Computed values

## NaAgF2 (P6_3/mmc), K dopant on a Na site (K_Na), substituted fraction x = 1/8
r²SCAN results
lattice constant a: 3.273 Å
c: 11.70 Å
average distance from the impurity site to the 6 nearest atoms: 2.462 Å
volume change per atom: 3.346 %

## La8P3NS3 (R-3m), Te dopant on a P site (Te_P), substituted fraction x = 1/6
r²SCAN results
lattice constant a: 8.414 Å
c: 20.48 Å
average distance from the impurity site to the 6 nearest atoms: 3.128 Å
volume change per atom: 1.764 %

## Pb4Sn3S4Se3 (Cm)
PBEsol results
lattice constant a: 7.244 Å
b lattice parameter: 4.186 Å
c: 24.07 Å

## digallium pentatelluride (Ga2Te5) (I4/m), Na dopant on a Te site (Na_Te) (4-fold site), substituted fraction x = 1/20
r²SCAN results
lattice constant a: 8.156 Å
c: 6.906 Å
average distance from the impurity site to the 4 nearest atoms: 3.162 Å
volume change per atom: 0.125 %

## YScPd4Sn2 (R-3m)
r²SCAN results
lattice constant a: 4.656 Å
c: 23.64 Å

## MnAsS4 (C2/m)
r2SCAN+rVV10 results
lattice constant a: 11.63 Å
b lattice parameter: 3.389 Å
c: 5.942 Å
theoretical density: 3.712 g/cc
mean nearest-neighbour (NN) spacing: 2.338 Å
lattice angle β of the conventional cell: 99.61 deg

## W3Ni2Al3 (P-62m)
r²SCAN results
lattice constant a: 6.934 Å
c: 2.769 Å
theoretical density: 10.80 g/cc
mean nearest-neighbour (NN) spacing: 2.594 Å
average nearest-neighbor distance around Ni (CN = 11): 2.623 Å

## CoGaGe (P4/nmm), Mn dopant on a Co site (Mn_Co), substituted fraction x = 1/8
PBEsol results
lattice constant a: 3.912 Å
c: 5.477 Å
average distance from the impurity site to the 12 nearest atoms: 2.573 Å
volume change per atom: -0.015 %

## Ba2TiSnO6 (Fm-3m)
r²SCAN results
lattice constant a: 8.132 Å
theoretical density: 6.635 g/cc
mean nearest-neighbour (NN) spacing: 2.173 Å
average nearest-neighbor distance around Ba (CN = 12): 2.876 Å

## ScHfN2 (P63/mmc), O substituting for N, 1 in 16
r²SCAN results
lattice constant a: 3.175 Å
c: 10.60 Å
average distance from the impurity site to the 6 nearest atoms: 2.307 Å
volume change per atom: 0.028 %

## NbSe2 (P63/mmc), Li substituting for Nb (site 1 of 2), 1 in 12
r2SCAN+D3(BJ) results
lattice constant a: 3.496 Å
c: 24.62 Å
average distance from the impurity site to the 6 nearest atoms: 2.591 Å
volume change per atom: 0.005 %

## ordered Sn0.25Ge0.75O2 (Pmmm)
r²SCAN results
lattice constant a: 2.957 Å
b lattice parameter: 6.354 Å
c: 6.403 Å

## Ta5Rh (P4/mmm), Mn dopant on a Ta site (Mn_Ta) (site 2 of 3), substituted fraction x = 1/20
r²SCAN results
lattice constant a: 3.245 Å
c: 9.750 Å
average distance from the impurity site to the 14 nearest atoms: 2.973 Å
volume change per atom: -0.743 %

## CrPt6Ni (P4/mmm)
r²SCAN results
lattice constant a: 3.877 Å
c: 7.747 Å

## TaIrSi (Pnma), Hf substituting for Ta, 25% Hf
r²SCAN results
lattice constant a: 6.420 Å
b lattice parameter: 3.817 Å
c: 7.297 Å
average distance from the impurity site to the 15 nearest atoms: 2.976 Å
volume change per atom: 1.571 %

## post-perovskite calcium ruthenium trioxide, In dopant on a Ru site (In_Ru), substituted fraction x = 1/6
r²SCAN results
lattice constant a: 3.143 Å
b lattice parameter: 9.833 Å
c: 7.325 Å
average distance from the impurity site to the 6 nearest atoms: 2.136 Å
volume change per atom: 2.338 %

## BaPdRhGe2 (I-4m2)
r²SCAN results
lattice constant a: 4.162 Å
c: 12.72 Å

## MoRu3Al2 (P4/mmm)
r²SCAN results
lattice constant a: 3.005 Å
c: 9.141 Å
theoretical density: 9.117 g/cc
mean nearest-neighbour (NN) spacing: 2.599 Å
shortest interatomic distance: 2.560 Å

## MgLaCuZn (F-43m), Ca substituting for Mg, 1 in 8
r²SCAN results
lattice constant a: 7.002 Å
average distance from the impurity site to the 8 nearest atoms: 3.117 Å
volume change per atom: 1.700 %

## Zr4AuN3 (P6_3/mmc), F dopant on a N site (F_N) (site 2 of 2), substituted fraction x = 1/18
r²SCAN results
lattice constant a: 3.284 Å
c: 24.57 Å
average distance from the impurity site to the 6 nearest atoms: 2.475 Å
volume change per atom: 0.684 %

## tritin tetraoxide (Sn3O4) (P2_1/c), Zr dopant on a Sn site (Zr_Sn) (6-fold site), dopant: Zr, 16.7%
HSE06+D3 results
lattice constant a: 8.147 Å
b lattice parameter: 4.880 Å
c: 5.811 Å
average distance from the impurity site to the 6 nearest atoms: 2.099 Å
volume change per atom: 1.419 %

## RuO$_2$ (P4$_2$/mnm), ruthenium-site erbium, 1/8 substitution
PBEsol results
lattice constant a: 4.560 Å
c: 3.088 Å
average distance from the impurity site to the 6 nearest atoms: 2.153 Å
volume change per atom: 4.094 %

## chalcopyrite AgGaSe2 (I-42d), Rh substituting for Ga, 1 in 10
r²SCAN results
lattice constant a: 5.985 Å
c: 11.07 Å
average distance from the impurity site to the 4 nearest atoms: 2.397 Å
volume change per atom: -0.321 %

## TiTa5 (P21/m), Hf substituting for Ti, 1 in 4
r²SCAN results
lattice constant a: 5.752 Å
b lattice parameter: 4.667 Å
c: 8.563 Å
average distance from the impurity site to the 8 nearest atoms: 2.928 Å
volume change per atom: 1.052 %

## TmAgSe2 (P2_12_12_1)
PBEsol results
lattice constant a: 4.179 Å
b lattice parameter: 6.564 Å
c: 13.64 Å
theoretical density: 7.718 g/cc
mean nearest-neighbour (NN) spacing: 2.681 Å
shortest interatomic distance: 2.630 Å
experiment: density 7.35 g/cm³ (orthorhombic, AgErSe2 type, X-ray density)

## In5AlAs4Sb2 (P1), Se substituting for Sb (next to 1 Al and 3 In), 1 in 4
r²SCAN results
lattice constant a: 4.395 Å
b lattice parameter: 7.136 Å
c: 11.50 Å
average distance from the impurity site to the 4 nearest atoms: 2.724 Å
volume change per atom: -0.474 %

## CaF2-type platinum dialuminide, Sn dopant on a Pt site (Sn_Pt), substituted fraction x = 1/16
r²SCAN results
lattice constant a: 5.936 Å
average distance from the impurity site to the 8 nearest atoms: 2.775 Å
volume change per atom: 1.591 %

## Zr2NiGe2 (C2/m)
r²SCAN results
lattice constant a: 9.902 Å
b lattice parameter: 3.956 Å
c: 9.700 Å

## MgLaRhGe2 (I-4m2)
r²SCAN results
lattice constant a: 4.208 Å
c: 11.18 Å
theoretical density: 6.900 g/cc
mean nearest-neighbour (NN) spacing: 2.706 Å
shortest interatomic distance: 2.552 Å

## La8SnBi3Te4 (R-3m)
r²SCAN results
lattice constant a: 9.319 Å
c: 22.73 Å

## ordered Sn0.75Ge0.25SSe, freestanding sheet
HSE06 results
lattice constant a: 3.690 Å
b lattice parameter: 12.74 Å
thickness between the outermost atoms: 3.307 Å

## Fe3CoPdNi3 (Pmm2)
r²SCAN results
lattice constant a: 3.520 Å
b lattice parameter: 3.643 Å
c: 7.302 Å
theoretical density: 9.028 g/cc
mean nearest-neighbour (NN) spacing: 2.494 Å
average nearest-neighbor distance around Pd (CN = 12): 2.576 Å